Calculations on orthorhombic Ge1 Si2 [Imma, No. 74] (-2% biaxial strain in the (001) plane) with HSEsol yield a computed min. direct gap of 1.487 eV.

Calculations on rhombohedral Ba3 La4 S9 [R3, No. 146] with hybrid DFT (HSE06) yield a computed min. direct gap of 3.367 eV.